First-principles data

Within LDA, hexagonal BrF2Na (P6_3/mmc, #194) (remark: doubtful: the cell is unstable against strain in DFT) is found to have an elastic stiffness constant C11 of 50.22 GPa, an elastic stiffness constant C12 of 19.67 GPa, an elastic stiffness constant C13 of 29.21 GPa, an elastic stiffness constant C33 of 87.59 GPa and an elastic stiffness constant C44 of -12.43 GPa.
Rb2LuGaBr6 (R-3) was studied in PBEsol (remark: doubtful: the cell is unstable against strain in DFT), where its elastic stiffness constant C11 equals 25.72 GPa, its elastic stiffness constant C12 equals 19.72 GPa, its elastic stiffness constant C13 equals 11.99 GPa, its elastic stiffness constant C33 equals 16.94 GPa and its elastic stiffness constant C44 equals -7.96 GPa.
Within vdW-DF2, rhombohedral AlNaS2 (R-3m, #166) (remark: doubtful: the cell is unstable against strain in DFT) is found to have an elastic stiffness constant C11 of 85.49 GPa, an elastic stiffness constant C12 of 29.91 GPa, an elastic stiffness constant C13 of 10.60 GPa, an elastic stiffness constant C33 of 159.4 GPa and an elastic stiffness constant C44 of -18.37 GPa.
cubic GeInLa2 (Fm-3m, #225) was studied in SevenNet-0 (machine-learned potential) (remark: doubtful: the cell is unstable against strain in DFT), where its elastic stiffness constant C11 equals 45.87 GPa, its elastic stiffness constant C12 equals 46.15 GPa and its elastic stiffness constant C44 equals 3.48 GPa.
trigonal Al3Au2Cu (P-3m1, #164) was studied in MACE-MPA-0 (machine-learned potential) (remark: doubtful: the cell is unstable against strain in DFT), where its elastic stiffness constant C11 equals 132.5 GPa, its elastic stiffness constant C12 equals 103.0 GPa, its elastic stiffness constant C13 equals 84.01 GPa, its elastic stiffness constant C33 equals 125.8 GPa and its elastic stiffness constant C44 equals 1.46 GPa.
Within MACE-MPA-0 (machine-learned potential), tetragonal GeLaMoO8Y (I-4, #82) (remark: doubtful: the cell is unstable against strain in DFT) is found to have an elastic stiffness constant C11 of 196.2 GPa, an elastic stiffness constant C12 of 121.4 GPa, an elastic stiffness constant C13 of 83.49 GPa, an elastic stiffness constant C33 of 182.7 GPa and an elastic stiffness constant C44 of 25.12 GPa.
Within PET-OMat-S (machine-learned potential), tetragonal AlAu6Ta (P4/mmm, #123) is found to have an elastic stiffness constant C11 of 206.4 GPa, an elastic stiffness constant C12 of 79.74 GPa, an elastic stiffness constant C13 of 131.2 GPa, an elastic stiffness constant C33 of 185.0 GPa and an elastic stiffness constant C44 of 30.54 GPa.
Within MACE-MPA-0 (machine-learned potential), YPdHgGe2 (I-4m2) is found to have an elastic stiffness constant C11 of 81.14 GPa, an elastic stiffness constant C12 of 89.25 GPa, an elastic stiffness constant C13 of 72.16 GPa, an elastic stiffness constant C33 of 116.4 GPa and an elastic stiffness constant C44 of -2.63 GPa.
Within MACE-MPA-0 (machine-learned potential), Mg3Ti4Al (P4/mmm) (remark: doubtful: it relaxed to a cell whose proportions differ from the given one's by over 8%) is found to have an elastic stiffness constant C11 of 52.24 GPa, an elastic stiffness constant C12 of 91.79 GPa, an elastic stiffness constant C13 of 69.47 GPa, an elastic stiffness constant C33 of 108.6 GPa and an elastic stiffness constant C44 of 68.86 GPa.
Within PET-OMat-S (machine-learned potential), tetragonal SbTiZn5 (P4/mmm, #123) is found to have an elastic stiffness constant C11 of 68.88 GPa, an elastic stiffness constant C12 of 84.64 GPa, an elastic stiffness constant C13 of 60.40 GPa, an elastic stiffness constant C33 of 99.82 GPa and an elastic stiffness constant C44 of 37.74 GPa.
AgPd2Sn (P4mm) was studied in PBEsol (remark: doubtful: the cell is unstable against strain in DFT), where its elastic stiffness constant C11 equals 124.4 GPa, its elastic stiffness constant C12 equals 140.7 GPa, its elastic stiffness constant C13 equals 117.9 GPa, its elastic stiffness constant C33 equals 207.9 GPa and its elastic stiffness constant C44 equals 30.75 GPa.
rhombohedral BiI6In2Rb (R3, #146) was studied in MACE-MPA-0 (machine-learned potential), where its elastic stiffness constant C11 equals 11.68 GPa, its elastic stiffness constant C12 equals 11.45 GPa, its elastic stiffness constant C13 equals 8.06 GPa, its elastic stiffness constant C33 equals 10.29 GPa and its elastic stiffness constant C44 equals 3.36 GPa.
Within PET-MAD-S 1.6 (machine-learned potential), Zr8Pd (I4/mmm) is found to have an elastic stiffness constant C11 of -55.88 GPa, an elastic stiffness constant C12 of 222.4 GPa, an elastic stiffness constant C13 of 72.66 GPa, an elastic stiffness constant C33 of 109.1 GPa and an elastic stiffness constant C44 of 41.86 GPa.
Within SevenNet-0 (machine-learned potential), trigonal Ga2Ni3Zn (P-3m1, #164) is found to have an elastic stiffness constant C11 of 201.0 GPa, an elastic stiffness constant C12 of 133.4 GPa, an elastic stiffness constant C13 of 109.3 GPa, an elastic stiffness constant C33 of 210.8 GPa and an elastic stiffness constant C44 of 16.37 GPa.
tetragonal AgMnPt (I4mm, #107) was studied in PBEsol (remark: doubtful: the cell is unstable against strain in DFT), where its elastic stiffness constant C11 equals 108.0 GPa, its elastic stiffness constant C12 equals 195.8 GPa, its elastic stiffness constant C13 equals 143.7 GPa, its elastic stiffness constant C33 equals 156.4 GPa and its elastic stiffness constant C44 equals 93.73 GPa.
BaSrPdAl (R3m) was studied in PET-OMat-S (machine-learned potential), where its elastic stiffness constant C11 equals 22.50 GPa, its elastic stiffness constant C12 equals 7.57 GPa, its elastic stiffness constant C13 equals -8.73 GPa, its elastic stiffness constant C33 equals -8.09 GPa and its elastic stiffness constant C44 equals -0.51 GPa.